First-principles data

the reaction BI3* → BI2* + I* on Mo(110) was studied in r²SCAN+rVV10//rev-vdW-DF2 (remark: the same calculation in rev-vdW-DF2 missed its lab check; no saddle, as the path falls straight to the products; a reactant or product has no intact minimum; further bonds break past the saddle; the top lies below the separated reactants or products), where its energy of the proposed path's top above the adsorbed reactant equals -0.01 eV and its energy of the proposed path's top relative to the gas-phase reactant equals -1.71 eV.
the reaction BH2OC(CH3)(CHC(CH3)(O))* → BHOC(CH3)(CHC(CH3)(O))* + H* on Ir(211) was studied in r²SCAN+rVV10//rev-vdW-DF2 (remark: the same calculation in rev-vdW-DF2 missed its lab check; a bond is so stretched that an adsorbate may be little more than its pieces; a lower, chelated state may have been missed; the path may not begin at the reactant's pose; no saddle, as the path falls straight to the products), where its energy of the proposed path's top above the adsorbed reactant equals 0.12 eV.
Within rev-vdW-DF2, the reaction Ta(CH3)(NH3)Cl2* → Ta(CH3)Cl2* + NH3* on N-terminated ε-TaN(10-11) (remark: this method missed its lab check; no saddle was found on the path) is found to have an energy of the proposed path's top above the adsorbed reactant of 0.52 eV.
Within rev-vdW-DF2, the elementary step MoF6* → MoF5* + F* on the Si termination of Mo3Si(110) at 17.7 nm⁻² Mo precoverage (1.35 nm² cell) (remark: this method missed its lab check on clean surfaces' barriers; it may split as it lands; no saddle, as the path falls straight to the products) is found to have an energy of the proposed path's top above the adsorbed reactant of 0.02 eV.